Computed values

r2SCAN gives the (321) surface of Fe7Sn (Im-3m) a surface energy γ of 1.96 J/m².
r2SCAN predicts that Ge2As2S7(001) surface (Fdd2, #43) has a surface energy γ of 0.23 J/m².
r2SCAN gives AlBe2F7(20-21) surface (P312, #149) a surface energy γ of 0.71 J/m².
r2SCAN+rVV10 predicts that Na6O5PCl(110) surface (F-43m, #216) has a surface energy γ of 0.59 J/m².
PBEsol predicts that Sn4Pa(001) surface (P4/mmm, #123) has a surface energy γ of 0.53 J/m².
r2SCAN gives MoNb4Hf(12-32) surface (P-3m1, #164) a surface energy γ of 2.42 J/m².
r2SCAN predicts that Ti2B2C(01-15) surface (R-3m, #166) has a surface energy γ of 2.58 J/m².
r2SCAN predicts that CuLiTe(111) surface (F-43m, #216) has a surface energy γ of 0.56 J/m².
r2SCAN gives ordered Mg0.5Zn0.5Sb2(104) surface (P41, #76) (remark: may be polar) a surface energy γ of 0.45 J/m².
r2SCAN gives PtFeSb6(001) surface (C2/m, #12) (no spin) a surface energy γ of 0.88 J/m².
r2SCAN gives C40 TiSi2(10-11) surface (P6222, #180) a surface energy γ of 1.60 J/m².
r2SCAN gives PtSiP4(010) surface (P21/c, #14) a surface energy γ of 1.03 J/m².
r2SCAN+rVV10 predicts that In2HgTe4(4-3-11) surface (R3, #146) (remark: perhaps lowered by a distortion) has a surface energy γ of 0.42 J/m².
r2SCAN+rVV10 predicts that ZnCdCuLuTe4(0001) surface (R3m, #160) (remark: may be polar) has a surface energy γ of 0.51 J/m².
r2SCAN gives the (100) surface of B2AsP (I-42d) a surface energy γ of 1.83 J/m².
r2SCAN predicts that the (001) surface of Na4AuBi (I41/amd) has a surface energy γ of 0.29 J/m².
r2SCAN predicts that InLa4O3(10-16) surface (P63/mmc, #194) has a surface energy γ of 0.87 J/m².
r2SCAN+rVV10 gives Bi2Pb2Te2Se2S(0001) surface (P-3m1, #164) a surface energy γ of 0.15 J/m².
r2SCAN+rVV10 gives DyS2(11-2) surface (P21/c, #14) a surface energy γ of 0.83 J/m².
r2SCAN predicts that Ag3IO6(20-1) surface (C2/m, #12) has a surface energy γ of 0.44 J/m².
r2SCAN predicts that the (210) surface of Y4C5 (Pbam) has a surface energy γ of 1.33 J/m².
r2SCAN+rVV10 predicts that BeZnSe2(01-18) surface (R3m, #160) has a surface energy γ of 0.58 J/m².
r2SCAN+rVV10 gives BeBCN3(0001) surface (P1, #1) a surface energy γ of 0.21 J/m².
r2SCAN predicts that W2TaSi6(201) surface (C222, #21) has a surface energy γ of 1.98 J/m².
r2SCAN predicts that Be13Pd2Li3(11-20) surface (P-6m2, #187) has a surface energy γ of 1.79 J/m².
r2SCAN+rVV10 gives SnBeCu2Te4(101) surface (I-4, #82) a surface energy γ of 0.55 J/m².
r2SCAN+rVV10 gives the (112) surface of KMoOCl5 (C2/m) a surface energy γ of 0.12 J/m².
r2SCAN predicts that OsRuSi4(201) surface (Cmce, #64) (remark: may be polar) has a surface energy γ of 2.08 J/m².
r2SCAN predicts that Ga4ZnTaHfSi(112) surface (Pmm2, #25) has a surface energy γ of 1.46 J/m².
r2SCAN+rVV10 gives AgNa2Sb2(20-1) surface (C2/m, #12) a surface energy γ of 0.51 J/m².
r2SCAN+U gives TiFeBiPbO6(0001) surface (R3, #146) (remark: may be polar) a surface energy γ of 0.91 J/m².
r2SCAN predicts that Al2Si2O7(001) surface (P21/c, #14) has a surface energy γ of 0.99 J/m².